r2SCAN+SOC gives the V<sub>Nb</sub><sup>×</sup> defect (next to 4 Nb and 4 Ta) in Nb<sub>8</sub>Ta<sub>3</sub> (#12) (33-atom cell) a density of states within about 0.4 eV of the Fermi energy of 1.294 states/eV per atom. LDA predicts that Te<sub>2</sub>As<sub>2</sub>S (#166) has a C13 of 22.62 GPa, a C33 of 42.95 GPa, a C44 of 19.01 GPa and a Poisson's ratio from the Hill-averaged bulk and shear moduli of 0.238. TPSS gives the Nb<sub>Ca</sub> defect in fluorite calcium difluoride (12.5% Nb) (remark: doubtful: a missing or small moment may come from starting with too little spin, or none) a total magnetic moment per cell of 1 μ_B and a max. atomic spin moment m<sub>s</sub> of 0.592 μ_B. HSE06 gives Cl substituting for Te (next to 1 Pt and 2 V) in a sheet of PtV2Te6 (1 in 18) a density of states within about 0.4 eV of the Fermi energy of 0.251 states/eV per atom, a spin polarization near the Fermi level of 6.74 %, a total magnetic moment per cell of 10.01 μ_B and a max. atomic spin moment m<sub>s</sub> of 2.015 μ_B.